Simulation summary

1. the first transition state in the aqueous cleavage of the Si-C bond of Si(OH)3-CH2SiH3 (a cluster model of SiC or SiCO) by OH⁻, 3 further explicit waters, etchant at 1 mol/L, associative path; at this point: Si-O forms: ωB97M-V/SMD//B3LYP-D4 bond order (Wiberg) of the Si–C linkage to the departing fragment 0.75, central Si atomic charge (IAO) 1.80 e, q_IAO(leaving C) -1.12 e, Si-O Wiberg bond order (forming bond) 0.20
2. the intermediate in the aqueous cleavage of the Si-C bond of Si(CH2SiH3)2F-CH2SiH3 (a cluster model of SiC or SiCO) by OH⁻, 3 further explicit waters, etchant at 1 mol/L, associative path; at this point: adduct: ωB97M-V/SMD//B3LYP-D4 bond order (Wiberg) of the Si–C linkage to the departing fragment 0.79, central Si atomic charge (IAO) 1.54 e, q_IAO(leaving C) -1.06 e, Wiberg index of the Si–O bond just formed 0.48